Calculated properties

Calculations on ZrO2 with the monoclinic P21/c structure and 9.38% cationic substitution by Ge (σ = 0, single SQS configuration, Zr29Ge3O64) with LDA (remark: not checked against measurements) yield a shortest edge of the pseudocubic cell of 5.066 Å, a middle edge of the pseudocubic cell of 5.098 Å and a longest edge of the pseudocubic cell of 5.298 Å.

With RPBE//rev-vdW-DF2, we obtain for the SiH3SiH2 adsorbate on Ru(10-15) (remark: the same calculation in rev-vdW-DF2 missed its lab check; an adsorbate has partly split; some starts fell apart, so it may be short-lived) a formation energy (against SiH4(g) and H2(g)) of -2.91 eV.

With RPBE, we obtain for trigonal SiO2 in No. 152 (α-quartz structure, (10-11)[-12-10] shear, all other stress components relaxed) (remark: not checked against measurements; the functionals may not fail in the same way; the indices depend on the axes' setting, which may be turned 180° about c from the usual one; the crystal gives way abruptly) an engineering shear strain at the peak stress of 6.1 %.

Calculations on Mg-substituted InAs (F-43m, In-site dopant fraction 6.25%, dopant concentration 1.1×10²¹ cm⁻³) (periodically repeated neutral impurity, at the pure host's r2SCAN+rVV10 lattice constants, SOC not included) with r2SCAN (remark: the same calculation in HSE06 missed its lab check) yield a calculated change in the band gap (undoped host with as many holes in jellium) of 0.021 eV, a rise of the absorption edge (undoped host with as many holes in jellium) of 0.573 eV, an optical effective mass (undoped host with as many holes in jellium) of 0.504 m_e and a unscreened plasma energy (undoped host with as many holes in jellium) of 1.74 eV.

With r²SCAN+rVV10, we obtain for the reaction Hf(NMe2)4 → C8H23HfN4* + H* (by C-H scission; Hf(NMe2)4 = tetrakis(dimethylamido)hafnium) at a full inhibitor layer of butanoic acid (bound by nPrCOOH → C4H7O* + O* + ½ H2; 4.0 per nm²), less one molecule per cell, on bare W(110) (1.48 nm² cell) a reacting C-H distance at the transition state of 1.69 Å, a reacting H-W distance at the transition state of 1.98 Å and a reacting C-W distance at the transition state of 3.31 Å.

Calculations on the Hf adatom on (001)-oriented D022 Al3Hf with an outermost layer of Al (surface atoms displaced to the lowest-energy structure found in the as-cut cell) with PBEsol (remark: not checked against measurements; its lowest form is Hf on Al's site plus Al adatom) yield an effective formation energy (against the bulk, stoichiometric crystal at 300 °C) of 1.04 eV.

Calculations on the gas-phase reaction TeMe(CF3) → TeMe + CF3 with PBE0-D3(BJ) yield a Te-C distance to the leaving ligand in the reactant of 2.167 Å, a total Wiberg-Mayer bond order to the leaving ligand of 0.91, a relaxed force constant of the bond that breaks of 212 N/m, a Bader charge on the leaving ligand in the reactant of -0.35 e and an electronic dissociation energy to unrelaxed fragments of 254 kJ/mol.

With PBEsol, we obtain for a supported W_4 cluster on bare TiN(100) (best structure from the search, no reaction with the substrate) (remark: the same calculation in r2SCAN+rVV10 missed its lab check) a binding energy per atom against isolated adatoms (positive if bound) of 2.56 eV, an energy to detach one atom as an isolated adatom of 4.47 eV, an energy per atom relative to the bulk metal of 2.54 eV, a binding energy per atom against free atoms (positive if bound) of 6.61 eV and an energy to split into adsorbed clusters of 2 and 2 atoms of 4.04 eV.

With PBE0-D3(BJ)//ωB97X-D3(BJ), we obtain for cleavage of the C2H–CN bond in gas-phase HC3N (parent molecule: cyanoacetylene) (remark: not checked against measurements) a bond dissociation energy at 0 K of 6.82 eV.

With optB88-vdW//rev-vdW-DF2, we obtain for the MoO(CH2CHCH2) adsorbate on Mo(110) (remark: the same calculation in rev-vdW-DF2 missed its lab check) a formation energy (against Mo(s), CH4(g), H2O(g) and H2(g)) of 0.38 eV.

Calculations on Zn on Ir's site in fcc Ir in Fm-3m with RPBE (remark: the same calculation in PBEsol missed its lab check) yield a relaxation volume of -0.3 Å³, a slope of the formation energy with tensile biaxial strain in the (111) plane of 8 meV/% and a slope of the formation energy with tensile strain under uniaxial stress along [100] of 2 meV/%.

Calculations on gaseous TiMeCl2 (name: dichloro(methyl)titanium) with CCSD(T)//ωB97X-D3(BJ) (remark: not checked against measurements) yield a vertical ionization energy of 8.60 eV, an adiabatic ionization energy of 8.18 eV, a vertical electron affinity of 1.11 eV, an adiabatic electron affinity of 1.45 eV and an anion vertical detachment energy of 1.90 eV.